Calculated properties

Calculations on ordered TiGe0.5Si1.5 (Pmmn, orthorhombic) with DFT-r2SCAN yield a rigidity modulus of 105 GPa and a Young modulus of 247 GPa.